Computed values

Task: estimate the r2SCAN meta-GGA result for Sc2AuGa (Fm-3m).
Answer: ε′(633 nm) 4.0 and optical dielectric constant (imaginary part, 633 nm) 12

Task: estimate the r2SCAN meta-GGA result for AlCu (Cm).
Answer: ε′(633 nm) -18 and optical dielectric constant (imaginary part, 633 nm) 40